First-principles data

| Formula | Space group | System | Method | Remark | E_rel (q = -1, from the q = -2 geometry) [eV] | Huang–Rhys factor for lattice relaxation after the charge-state change -2 → -1, evaluated in charge state -1 | Effective vibrational energy ħΩ of the charge -1 state along the -1/-2 configuration coordinate [meV] | E_rel (q = -2, from the q = -1 geometry) [eV] | Huang–Rhys factor for lattice relaxation after the charge-state change -1 → -2, evaluated in charge state -2 | Effective vibrational energy ħΩ of the charge -2 state along the -1/-2 configuration coordinate [meV] |
|---|---|---|---|---|---|---|---|---|---|---|
| wurtzite AlN | P63mc | Ir on Al's site, net spin 3 μB at charge -1 and 2 μB at charge -2 | HISS | such values missed their lab check | 1.05 | 57 | 15 | 0.89 | 39 | 19 |